Ge4Se3S in P-1, triclinic, Sc_{Ge} center, chemically ordered alloy, 2i lattice site, coordination shell of 1 S and 2 Se with mean radius 2.53 Å | r²SCAN+rVV10 | Bader charge of the Sc atom (defect charge +1) 1.79 e
InAl7N8 in Cm, Sc on Al's site, an ordered alloy, on the 2a site with 4 N neighbours at a mean 1.91 Å | DFT-r2SCAN | Bader charge of the Sc atom (defect charge 0) 1.89 e